1. anatase TiO2 (I41/amd), Mn on Ti's site, charge 0, spin 3/2, about D2d symmetry, nucleus: Mn with 6 O at 1.89 to 1.90 Å, part of the defect and with the most spin: PBEsol on HSE06 geometries (remark: not checked against measurements) quadrupole coupling eQVzz/h of ⁵⁵Mn -15.6 MHz